Calculated properties

Calculations on VCoSi [F4̄3m, no. 216] (uniaxially strained by +2% along [001]) with PBE (remark: doubtful) yield a static dielectric constant of 44.1.
Calculations on CsCdAs₃O₆ [R3, no. 146] with PBEsol yield a static dielectric constant of 8.7.
With PBEsol, we obtain for CaMgAsI [Pmm2, no. 25] (biaxially strained by +3% in the (001) plane) (remark: doubtful) a static dielectric constant of 9.1.
With PBE+D3(BJ), we obtain for HfNBr [Pmmn] a static dielectric constant of 15.0.